DFT results

PBEsol ΔSCF on HSE06 geometries run on SiO2/Si(001) interface at a compressive biaxial strain of 1.5%, O atom (bonded to 2 Si at 1.61 to 1.68 Å with an angle of 131°; 3.1 Å from the defect's centre; 1.5 Å into the amorphous SiO2 from the interface) at a Si dangling bond (backed by three Si, a centre of the Pb family) (charge -1; 0.7 Å into the Si from the interface) in a stack (remark: atoms' shifts narrowly missed their lab check; one small model of the interface) finished: ΔBE(O 1s) vs. the interior mean of defect-free amorphous SiO2 = -1.44 eV, O 1s core-level shift in the initial-state approximation, relative to the average for atoms inside the amorphous SiO2 in the absence of the defect = -0.51 eV, final-state term in ΔEB(O 1s), taking the interior mean of the defect-free amorphous SiO2 as zero = -0.93 eV
r2SCAN+rVV10 run on borophosphosilicate glass with a 3:2:14 molar ratio of boron to phosphorus to silicon (model composition Si28B6P4O75), reaction B-O + HCl → B-Cl + H-O of one molecule with one B-O bond, local environment of one typical 1.36 Å bond: 3 O around the attacked B, 1 B and 1 Si around the departing O, with a 137° bond angle at the latter (remark: this method missed its lab check on reaction energies; the glass is a bond-switching model; the attacked bond doesn't fully break) finished: Gibbs energy of reaction ΔrG (25 °C, all partial pressures 1 bar) = 0.89 eV, Gibbs energy of reaction ΔrG (400 °C, all partial pressures 1 bar) = 1.52 eV, Gibbs energy of reaction ΔrG (900 °C, all partial pressures 1 bar) = 2.32 eV
HSE06-D3(BJ)//r2SCAN+rVV10 run on amorphous SiO2 with 4.1 OH per 100 Å² of surface, reaction [C2H3O2]* + Ta(NMe2)5 → NMe2* + [C2H3O2]Ta(NMe2)4 (Ta(NMe2)5 = pentakis(dimethylamido)tantalum) at a full inhibitor layer of acetic acid (bound by AcOH + OH* → C2H3O2* + H2O; 3.4 per nm²), less one molecule per cell,, in-plane cell area 1.45 nm² (remark: not checked against measurements; an unconfirmed saddle; one patch of a glass that a learned potential made; the slab has a lower form) finished: transition-state energy referenced to the reactants at infinite separation = 0.75 eV, transition-state energy relative to the adsorbed state = 1.64 eV
LAK on r2SCAN geometries run on amorphous InGaZnO_x (In/Ga/Zn molar ratio 1/3/6), O atom (bonded to 2 Ga and 2 Zn at 1.89 to 2.11 Å), melt-quench model no. 1, without defects (remark: such values missed their lab check; a learned potential made the glass) finished: C_Q(¹⁷O) = -2.42 MHz